Crystal & Space group & System & Functional & Remark & Result \\
\hline
alpha-quartz SiO2 & P3221 & B on Si's site next to a vacancy of O, charge 0, spin 1/2, about C1 symmetry, nucleus: O with 2 Si at 1.61 to 1.62 Å, 1.62 Å from the atom with the most spin, the lower in isotropic coupling's size of 2 such & HSE06 & - & Fermi contact hyperfine coupling a$_{iso}$ of ¹⁷O -91.5 MHz; oxygen-17 anisotropic hyperfine constant b, defined by A∥ = a + 2b -7.24 MHz; ¹⁷O NQCC -5.50 MHz; asymmetry parameter of the electric-field-gradient (EFG) tensor 0.19; Voronoi spin population of the atom 0.053 electrons; N$_{s}$↑ − N$_{s}$↓ in the atom's PAW sphere 0.010 electrons \\
m-hafnium(IV) oxide & - & N$_{\mathrm{O}}$-F$_{\mathrm{i}}$, charge -1, spin 1/2, on the O site with 3 Hf at a mean 2.08 Å, about C1 symmetry, nucleus: O with 4 Hf at 2.12 to 2.29 Å, 2.65 Å from the atom with the most spin & PBEsol on HSE06 geometries & this charge is never the stable one & Fermi contact hyperfine coupling a$_{iso}$ of ¹⁷O -11.7 MHz; oxygen-17 anisotropic hyperfine constant b, defined by A∥ = a + 2b -4.25 MHz; ¹⁷O NQCC -0.87 MHz; Voronoi spin population of the atom 0.026 electrons \\